DFT results

CoPtAs in P4/nmm
functional: PET-OMat-S (machine-learned potential)
average volume per atom: 14.1 Å³/atom

Al5P2AsSb2 in Imm2
functional: PET-OMAD-S (machine-learned potential)
average volume per atom: 24.1 Å³/atom